{"formula": "tetragonal YMnAl", "sg": "P4/nmm", "xc": "r2SCAN", "magnetic moment per atom [Bohr magnetons per atom]": 1.01}
{"formula": "Mo", "case": "(111) surface slab, about 8 Å thick, with iron in place of the outermost molybdenum", "xc": "vdW-DF2", "magnetic moment per atom [Bohr magnetons per atom]": 0.48}
{"formula": "Fe3CoPtNi", "sg": "Amm2", "case": "(010) surface, 3.7 Å film", "xc": "PBE", "magnetic moment per atom [Bohr magnetons per atom]": 1.98}
{"formula": "Pb2NiWO6", "sg": "Fm-3m", "xc": "r2SCAN", "magnetic moment per atom [Bohr magnetons per atom]": 0.20}